Computed values

Calculations on Rh at the Hf position in ordered Hf0.5Zr0.5O2 (Pc) (polar orthorhombic phase, Hf and Zr in alternate (001) planes, charge -2, spin 1/2, about C1 symmetry, nucleus: Hf with 7 O at 2.07 to 2.24 Å, 3.55 Å from the atom with the most spin) with HSE06 hybrid DFT (remark: hardly checked against measurements for such a metal; the isotropic part lacks core polarization) yield a principal ¹⁷⁷Hf hyperfine value (smallest in size) of -0.70 MHz, a principal ¹⁷⁷Hf hyperfine value (middle in size) of -1.20 MHz and a principal ¹⁷⁷Hf hyperfine value (largest in size) of -1.40 MHz. Calculations on the F–Sc complex (F_O–Sc_Hf) in hafnia (HfO2) (Pca21) (charge +1, spin 1/2, on the O site with 3 Hf at a mean 2.10 Å, about C1 symmetry, nucleus: Hf with 7 O at 2.09 to 2.21 Å, 2.14 Å from the atom with the most spin) with HSE06 hybrid DFT (remark: a lower, rearranged state exists; the electron may be partly the host's own; the isotropic part lacks core polarization) yield a principal ¹⁷⁷Hf hyperfine value (smallest in size) of -19.4 MHz, a principal ¹⁷⁷Hf hyperfine value (middle in size) of -20.0 MHz and a principal ¹⁷⁷Hf hyperfine value (largest in size) of -22.1 MHz. With HSE06 hybrid DFT, we obtain for Hf on Ge's site next to a vacancy of O in alpha-quartz GeO2 (P3121) (charge +1, spin 1/2, about C1 symmetry, nucleus: Hf with 5 O at 1.88 to 2.40 Å, part of the defect, 4.49 Å from the atom with the most spin) (remark: this charge is never the stable one; the isotropic part lacks core polarization) a principal ¹⁷⁷Hf hyperfine value (smallest in size) of 0.09 MHz, a principal ¹⁷⁷Hf hyperfine value (middle in size) of 0.09 MHz and a principal ¹⁷⁷Hf hyperfine value (largest in size) of 0.14 MHz. Calculations on the Hf–vacancy complex (Hf_Al–Va_Al) in alpha-aluminum oxide (charge +2, spin 2, about C1 symmetry, nucleus: Hf with 6 O at 1.93 to 2.22 Å, part of the defect, 4.4 Å from the atom with the most spin) with HSE06 hybrid DFT (remark: the ground state is unsure; the isotropic part lacks core polarization) yield a principal ¹⁷⁷Hf hyperfine value (smallest in size) of -0.49 MHz, a principal ¹⁷⁷Hf hyperfine value (middle in size) of -0.66 MHz and a principal ¹⁷⁷Hf hyperfine value (largest in size) of -0.76 MHz. With HSE06 hybrid DFT, we obtain for the B–F complex (B_Si–F_O) in zircon-type hafnium orthosilicate (charge +1, spin 1/2, about Cs symmetry, nucleus: Hf with 8 O at 2.10 to 2.31 Å, 4.01 Å from the atom with the most spin) (remark: the isotropic part lacks core polarization) a principal ¹⁷⁷Hf hyperfine value (smallest in size) of -6.09 MHz, a principal ¹⁷⁷Hf hyperfine value (middle in size) of -8.19 MHz and a principal ¹⁷⁷Hf hyperfine value (largest in size) of -8.64 MHz. Calculations on the Ca–Hf complex (Ca_Al–Hf_Al) in wurtzite aluminum nitride (charge -1, spin 1/2, about C1 symmetry, nucleus: Hf with 5 N at 2.01 to 2.89 Å, part of the defect and with the most spin) with HSE06 hybrid DFT (remark: hardly checked against measurements for such a metal; the orbital term is left out, and may be large; the isotropic part lacks core polarization) yield a principal ¹⁷⁷Hf hyperfine value (smallest in size) of 105 MHz, a principal ¹⁷⁷Hf hyperfine value (middle in size) of 108 MHz and a principal ¹⁷⁷Hf hyperfine value (largest in size) of 170 MHz. Calculations on the Hf–vacancy complex (Hf_Si–Va_N) in beta-silicon nitride (P63/m) (charge 0, spin 1/2, on the N site with 3 Si at a mean 1.73 Å, about Cs symmetry, nucleus: Hf with 4 N at 2.01 to 2.74 Å, part of the defect and with the most spin) with HSE06 hybrid DFT (remark: hardly checked against measurements for such a metal; the orbital term is left out, and may be large; the isotropic part lacks core polarization) yield a principal ¹⁷⁷Hf hyperfine value (smallest in size) of -9.22 MHz, a principal ¹⁷⁷Hf hyperfine value (middle in size) of 20.3 MHz and a principal ¹⁷⁷Hf hyperfine value (largest in size) of -26.4 MHz. Calculations on the Hf–Hf complex (Hf_Si–Hf_Si) in low quartz (silicon dioxide) (charge -1, spin 1/2, about C1 symmetry, nucleus: Hf with 4 O at 1.95 to 1.98 Å, part of the defect and with the most spin) with HSE06 hybrid DFT (remark: hardly checked against measurements for such a metal; the orbital term is left out, and may be large; the isotropic part lacks core polarization) yield a principal ¹⁷⁷Hf hyperfine value (smallest in size) of 347 MHz, a principal ¹⁷⁷Hf hyperfine value (middle in size) of 356 MHz and a principal ¹⁷⁷Hf hyperfine value (largest in size) of 388 MHz.